Computed values

Compound, Symmetry, System, Theory, Remark, Result, measured
Be2Zn3S2Te3, R3m, -, GGA-PBEsol, -, c13 35.15 GPa; c33 127.5 GPa; c44 28.23 GPa; VRH Poisson's ratio 0.288; isotropic aggregate V_P 4.540 km s⁻¹; polycrystalline transverse sound velocity 2.478 km s⁻¹, -
GaIn4Sb5, Imm2, -, r2SCAN meta-GGA, -, lowest optical-branch frequency at the BZ center (negative for an imaginary mode) 37.82 cm⁻¹, -
BaSbAsBi, Cm, -, r²SCAN+D3(BJ)-ATM, -, enthalpy of formation -0.62 eV atom⁻¹, -
Al3GaN4, P3m1, -, PBEsol on HSE06 bands + SOC, -, "orientation-averaged electron mobility at 300 K 902.9 cm²/(V s); basal-plane component of the electron mobility tensor at 300 K 1013 cm²/(V s); μ_e,∥c (300 K) 682.5 cm²/(V s); μ_n (∥ stress, 300 K) 682.5 cm²/(V s); average μ_e perpendicular to the stress direction at T = 300 K 1013 cm²/(V s); p-type carrier mobility at 300 K (orientational average) 25.24 cm²/(V s)", "Al0.75Ga0.25N (alloy, P63mc): electron mobility 26 cm²/(V s) (film, 5.6e+18 carriers per cm³, n-type, Si-doped), electron mobility 24 cm²/(V s) (film, 7.3e+18 carriers per cm³, n-type, Si-doped)"
Li2Na2Cs4Te3Se, Fmm2, -, HSE06 hybrid DFT, doubtful: it includes the strain energy of another functional's geometry, excess enthalpy over a mechanical mixture of P-4m2 Cs2NaLiTe2 and P-4m2 Cs2NaLiSe2 7.295 meV per atom, -
MgCaS2, P4/mmm, -, RPA@r²SCAN, -, enthalpy of formation -2.09 eV atom⁻¹, -
MgGa2SnN4, I-42m, -, TM, -, directionally averaged hole effective mass (harmonic mean) 0.340 m0, -
SbNS2Cl6, Immm, at 0.5 GPa, HISS, -, theoretical E_g 3.30 eV, -
CdHg2Zn2Te5, R3m, -, PBE0-1/3, -, average volume per atom 32.4 Å^3/atom, -
W3MoAl2C2, P3m1, on the lattice of Nb3MoAl2C2, r²SCAN+SOC, -, N(E) within ~0.2 eV of E_F 0.658 states/eV per atom, -
SnMgN2, P3m1, -, GGA-PBEsol, -, average volume per atom 14.0 Å^3/atom, -
Li3As, Fm-3m, -, GGA-PBEsol, without LO-TO splitting, top zone-centre optical mode 384 cm⁻¹, -
Cd2MgS3, P-3m1, -, LDA+U, without LO-TO splitting, top zone-centre optical mode 321 cm⁻¹, -
N, P42/mnm, at 3 GPa, CHGNet 0.3.0+D3(BJ) (machine-learned potential), -, lowest optical-branch frequency at the BZ center (negative for an imaginary mode) -184.2 cm⁻¹, -
BaSiN2, I-42d, +1.6% biaxial strain in the (110) plane, r2SCAN meta-GGA, without LO-TO splitting, top zone-centre optical mode 989 cm⁻¹, -
AlPtFeMn, F-43m, -, r2SCAN meta-GGA, "doubtful: the run may have ended in a false, metastable or unconverged electronic or spin state; without LO-TO splitting", top zone-centre optical mode 295 cm⁻¹, -
NbRhCo2Ni2, Imm2, -, DFT-LDA, doubtful, enthalpy of formation -0.22 eV atom⁻¹, -
AlAgHg2Te4, I-42m, -, r2SCAN meta-GGA, -, bulk modulus K 43 GPa, -
Sn2Ni2CuAg3, Amm2, -, DFT-LDA, -, N(E) within ~0.2 eV of E_F 0.481 states/eV per atom, -
Ru4CrMn3, Im-3m, -, r2SCAN meta-GGA, -, theoretical E_g 0.00 eV, -
SnAuBa, P-6m2, -, WC, -, lowest optical-branch frequency at the BZ center (negative for an imaginary mode) 75.56 cm⁻¹, -
SnRbSb, R3m, -, GGA-PBEsol, -, "lowest optical-branch frequency at the BZ center (negative for an imaginary mode) 57.79 cm⁻¹; lattice thermal conductivity at 300 K, averaged over x, y and z 2.066 W m-1 K-1; κ_L (⊥ c, 300 K) 2.234 W m-1 K-1; κ_ph ∥ c at 300 K 1.729 W m-1 K-1; κ_l,avg (300 K, no isotope scattering) 2.093 W m-1 K-1", -
ZnHfF6, R-3, -, optB88-vdW, doubtful, directionally averaged hole effective mass (harmonic mean) 2.761 m0, -
Ca2PtSe, P4/mmm, -, GLLB-SC, -, effective mass of electrons 0.22 m0, -